Within PBEsol, layered hexagonal (held flat) ZnO with Li on 16.7% of the cation sites and Sc on 16.7% of the cation sites (stress-free, one quasi-random Zn32Li8Sc8O48 cell) (remark: not checked against measurements) is found to have an energy relative to the wurtzite phase of 29.2 meV per formula unit.
An O atom (of a hydroxyl; neighbours Ga at 1.84 Å (which has 4 O), Ga at 1.92 Å (5 O); H at 0.993 Å; 0.99 Å from the defect) at interstitial H (charge +1; as a hydroxyl; nearest metals Ga at 2.3 Å, Ga at 2.4 Å, Ga at 2.6 Å, Ga at 3.3 Å and Ga at 3.3 Å) in gallium zinc oxide (amorphous, 2 Ga per 1 Zn) was studied in HSE06 on r²SCAN geometries (remark: such values missed their lab check; a learned potential made the glass), where its quadrupole coupling C_Q of ¹⁷O equals 7.90 MHz and its field-gradient asymmetry η equals 0.40.
the reaction 31 Ni(Me-amd)2(g) + 12 SiHCl3(g) → Ni31Si12(s) + 62 CH3NC(CH3)NCH2(g) + 19 H2(g) + 36 HCl(g) (Me-amd: N,N'-dimethylacetamidinate) was studied in rev-vdW-DF2 (remark: this method missed its lab check, putting depositions too far uphill), where its electronic reaction energy equals 62.92 eV, its reaction free energy with each gas at 1 bar (200 °C) equals 1.37 eV, its reaction free energy with each gas at 1 bar (300 °C) equals -9.38 eV and its reaction free energy with each gas at 1 bar (400 °C) equals -20.17 eV.
An O atom (bonded to 3 Ga; 3.08 Å from the defect) at an O vacancy (charge 0; the missing O was bonded to 1 In and 2 Ga; nearest metals In at 1.4 Å, Ga at 1.5 Å, Ga at 2.5 Å, In at 3.4 Å and Ga at 3.6 Å) in indium gallium oxide (amorphous, 1 In per 5 Ga) was studied in r2SCAN (remark: not checked against measurements; a learned potential made the glass; with the core hole its sign may differ), where its initial-state O 1s binding-energy shift (relative to its element's mean in the defect-free film) equals 0.56 eV and its initial-state O 1s binding-energy shift (relative to the same atom without the defect) equals -0.20 eV.
The reaction MgCl2(en)* + 2 H* (on O) → Mg vacancy holding 2 H + MgCl2(en)(g) (en = ethylenediamine) at a top Mg atom (originally bonded to 5 O) on bare MgO(100) (1.41 nm² cell) was studied in RPBE//r²SCAN+rVV10 (remark: not checked against measurements; a state may be metastable), where its desorption energy of the etch product equals 0.82 eV.
Within RPBE on r²SCAN geometries, chromium diffusing by the vacancy mechanism in vanadium aluminum carbide (V2AlC) (space group P63/mmc) (on Al's site, paired with a vacancy of Al) is found to have a magnetic moment of Cr (at the transition state) of 2.60 μB.
Within BEEF-vdW on rev-vdW-DF2 geometries, an ordered monolayer of the carboxylic acid C7HF5O2 (R-COOH → RCOO* + H*, R = pentafluorophenyl, H* on a surface anion) on bare ZnO(10-10) in the wurtzite structure (remark: not checked against measurements; a small difference, which magnifies errors) is found to have a reaction energy per added molecule (on going from 2.39 to 2.98 per nm², negative if favourable) of -2.9 eV and a reaction energy per added molecule (on going from 2.98 to 3.98 per nm², negative if favourable) of -1.8 eV.
Within LAK with a full core hole on r²SCAN geometries, an O atom (of a hydroxyl; neighbours Ga at 1.90 Å (which has 5 O), Zn at 2.10 Å (4 O), Zn at 2.13 Å (4 O); H at 0.993 Å; 0.99 Å from the defect) at interstitial H (charge +1; as a hydroxyl; nearest metals Ga at 2.3 Å, Zn at 2.4 Å, Zn at 2.5 Å, Zn at 2.5 Å and Ga at 2.9 Å) in low-density a-InGaZnO4 (ρ = 5.53 g/cm³) (remark: such values missed their lab check; a learned potential made the glass) is found to have a shift of the onset of the O K-edge absorption (relative to the same atom without the defect) of 2.13 eV and a shift of the centroid of the O K-edge absorption (relative to the same atom without the defect) of 0.92 eV.
Within rev-vdW-DF2, the dissociation of adsorbed CH3CH2OH into adsorbed CH3CH2O and H on Mo(110) at an EtCp precoverage of 2.3 nm⁻² (1.75 nm² cell) (remark: this method missed its lab check on clean surfaces' barriers; any barrier to entering the layer is left out) is found to have an energy of the transition state relative to the gas-phase reactant of -0.32 eV.
Within optB88-vdW//rev-vdW-DF2, AlH(CH3) on the Al/Sc-terminated (111) surface of Al3Sc at an initial Cl coverage of 8.6 atoms nm⁻² (1.16 nm² cell) (remark: the same calculation in rev-vdW-DF2 missed its lab check on clean surfaces; an adsorbed state may be short-lived) is found to have a formation energy (against Al(s) and CH4(g)) of -0.28 eV.
RhAl (space group Pm-3m) (in tension along [100], other stresses relaxed) was studied in r2SCAN (remark: past the first instability in r2SCAN), where its transverse strain (along [010], at 27.5% tensile strain) equals -7.5 %, its transverse strain (along [010], at 30% tensile strain) equals -8.0 %, its transverse strain (along [010], at 32.5% tensile strain) equals -8.5 %, its transverse strain (along [010], at 35% tensile strain) equals -8.8 %, its transverse strain (along [010], at 37.5% tensile strain) equals -9.2 % and its transverse strain (along [010], at 40% tensile strain) equals -9.5 %.
A Ga atom (bonded to 4 O at 1.79 to 1.89 Å) in amorphous In-Ga-Zn oxide (In:Ga:Zn = 1:3:6) (defect-free, quenched sample 6) was studied in LAK on r²SCAN geometries (remark: such values missed their lab check; a learned potential made the glass), where its quadrupole coupling C_Q of ⁷¹Ga equals 16.5 MHz.
the reaction Si3H8* → SiH3SiH2* + SiH3* on the Co/Si termination of CoSi(100) precovered by Cp at 1.9 per nm² (1.56 nm² cell) was studied in optB88-vdW//rev-vdW-DF2 (remark: not checked against measurements; an adsorbate has partly split; an adsorbed state may be short-lived; it may split as it lands), where its reaction energy (each species adsorbed separately) equals -0.66 eV.
zinc blende GaN with Sr on 12.5% of the cation sites and Hf on 12.5% of the cation sites (stress-free, one quasi-random Ga36Sr6Hf6N48 cell) was studied in LDA (remark: not checked against measurements), where its lattice constant a equals 4.629 Å.
Within r²SCAN ΔSCF on r²SCAN+rVV10 geometries, an N atom (in C2H6N; bonded to 2 C, and to Si of the surface) of reacted Zr(NMe2)4 (split into C6H18FN3Zr (with F from the slab, with no bond to the surface) and C2H6N (on Si)) on β-Si3N4 (0001) surface holding 6.0 F atoms and 6.0 NH species per nm² (coverage 0.67 per nm²) (remark: not checked against measurements; other products may be lower) is found to have a core-level N 1s binding-energy shift (relative to N bonded to 2 C and Zr in gaseous Zr(NMe2)4) of 0.95 eV, an initial-state part of the N 1s shift (relative to N bonded to 2 C and Zr in gaseous Zr(NMe2)4) of 1.43 eV and a final-state (screening) part of the N 1s shift (relative to N bonded to 2 C and Zr in gaseous Zr(NMe2)4) of -0.48 eV.
Ca on Ga's site next to N on O's site in beta-Ga2O3 (space group C2/m) (charge +3, at a 6-fold site of Ga and a 3-fold site of O, C1 symmetry, atom: the defect's N, with 2 O as neighbours) was studied in r2SCAN, where its bond angle O-N-O equals 109 degrees.